DFT results

When HfTi3O8 [Cm] (-1.2% biaxial strain in the (001) plane) is calculated with PBEsol, the longest distance from Ti to its first shell of neighbours is 2.122 Å and the strain normal to the (001) plane is 0.927 %.
When Ti5Nb [Pmm2] (-1% equibiaxial strain in (001)) is calculated with PBEsol, the longest distance from Ti to its first shell of neighbours is 3.030 Å and the strain normal to the (001) plane is 0.829 %.
We ran PBE on TiTa2NbAl12 [Pmmm] and found that its longest distance from Ti to its first shell of neighbours is 2.884 Å.
We ran r2SCAN on orthorhombic CaTiO3 [Pnma] (+1% equibiaxial strain in (001)) and found that its longest distance from Ti to its first shell of neighbours is 1.973 Å and its strain normal to the (001) plane is -0.770 %.
We ran PBEsol on TiO2 [Pnma] (-1.5% equibiaxial strain in (001)) and found that its longest distance from Ti to its first shell of neighbours is 1.995 Å.
When ordered Hf0.5Ti0.5O2 [Pmn2_1] (+0.75% equibiaxial strain in (001)) is calculated with PBEsol, the longest distance from Ti to its first shell of neighbours is 2.005 Å and the strain normal to the (001) plane is -1.195 %.
We ran PBE on TiPdSi2 [Pmn2_1] (-1.5% equibiaxial strain in (001)) and found that its longest distance from Ti to its first shell of neighbours is 3.365 Å and its strain normal to the (001) plane is 1.315 %.
We ran r2SCAN on ordered TiGe0.5Si1.5 [C222] (+0.75% [001] uniaxial strain) and found that its longest distance from Ti to its first shell of neighbours is 2.812 Å and its mean transverse strain is -0.125 %.
We ran PBEsol on Pb2HfTiO6 [Pmm2] and found that its longest distance from Ti to its first shell of neighbours is 2.034 Å.
We ran PBE on karrooite (MgTi2O5) and found that its longest distance from Ti to its first shell of neighbours is 2.212 Å.
When Li4TiO4 [Cmcm] (+1% [001] uniaxial strain) is calculated with PBE, the longest distance from Ti to its first shell of neighbours is 1.843 Å and the mean transverse strain is -0.296 %.
When HfZrTi2Ge4Si4 [C222] (+1.5% [010] uniaxial strain) is calculated with r2SCAN, the longest distance from Ti to its first shell of neighbours is 2.961 Å and the mean transverse strain is -0.245 %.